According to DFT-r2SCAN, the (10-10) facet of trigonal Ni2Al3 (P-3m1, No. 164) (D513 structure, 17.3 Å slab, cut between atomic planes 1.16 Å apart, with Al outermost on one side and Ni and Al on the other, reconstructed in a cell of 6.30 × 6.30 Å at 101°, on the side cut with Ni and Al outermost, for the Ni atom 0.08 Å below the outermost atom) has a q_Bader of -2.15 e and a shortest Ni-Al interatomic distance of 2.303 Å.